Calculations on tetragonal BiRbF6 in P42/m with PBE0 yield a calculated least direct gap of 6.48 eV, a calculated band gap with spin-orbit coupling of 6.52 eV, a density of 4.19 g/cm³ and an energy above competing phases of -95 meV/atom.
With r2SCAN+U, we obtain for LiCuMnO4 in Imma a calculated least direct gap of 1.15 eV.
With HSE06, we obtain for K2CuTaSe4 in Fddd a calculated least direct gap of 2.98 eV.
With PBE, we obtain for monoclinic TaHf3LaO10 in Cm a calculated least direct gap of 4.14 eV.
With HSE06, we obtain for tetragonal Ga2InKRb in I4/mmm a calculated least direct gap of 0.59 eV.
Calculations on triclinic Na2RuO6H6 in P-1 with r2SCAN+rVV10 yield a calculated least direct gap of 0.98 eV.
Calculations on trigonal AlK3As2O6 in P-3m1 with HSE06 yield a calculated least direct gap of 4.93 eV.
With HSE06, we obtain for rhombohedral PbTlF3 in R3c a calculated least direct gap of 4.78 eV.
Calculations on Li2FeO3 in C2/m with r2SCAN+U yield a calculated least direct gap of 1.15 eV.
Calculations on trigonal Ni3BaO6 in P-31m with r2SCAN+rVV10 yield a calculated least direct gap of 0.73 eV.
Calculations on Si2O3(SO4) in C2 with r2SCAN0 yield a calculated least direct gap of 8.89 eV, a density of 2.29 g/cm³ and an energy above competing phases of -28 meV/atom.
With HSE06, we obtain for LiClO4 in Pnma a calculated least direct gap of 8.43 eV, a density of 2.40 g/cm³ and an energy above competing phases of 105 meV/atom. In the lab, it shows a density of 2420 kg/m³.